When *CH3OH → *CH3O + *H on C2H5*-precovered Ru(10-15), 5.9 C2H5* nm⁻² (surface cell area 1.35 nm²) is calculated with r2SCAN+rVV10//rev-vdW-DF2 (remark: the same calculation in rev-vdW-DF2 missed its lab check on clean surfaces' barriers; the layer has a lower arrangement that the search missed; the search may have missed a lower arrangement of the layer), the activation energy (Ea) relative to the adsorbed reactant state is 0.68 eV and the coverage-induced shift of the transition-state energy from its clean-surface value, both relative to the gas phase is 0.71 eV. We ran r2SCAN+rVV10//rev-vdW-DF2 on the reaction Rh(cod)(Cp)* → Rh(Cp)* + cod* on Rh(111) precovered with 1.3 (Cp) per nm² (1.57 nm² cell, cod: 1,5-cyclooctadiene) (remark: the same calculation in rev-vdW-DF2 missed its lab check on clean surfaces' barriers; the energy of spin polarization is rev-vdW-DF2's; DFT didn't follow the whole path; the slab's lower magnetic state isn't used) and found that its activation energy (Ea) relative to the adsorbed reactant state is 1.75 eV and its transition-state energy referenced to the vapor-phase reactant is 0.19 eV.